DFT results

| compound | symmetry | method | computed VBM–CBM gap [eV] |
|---|---|---|---|
| CdHgZnTe3 | Cm | HSE06@PBE | 0.87 |
| TlGaGe2Te2 | #160 | PBE+D3(BJ) | 0.00 |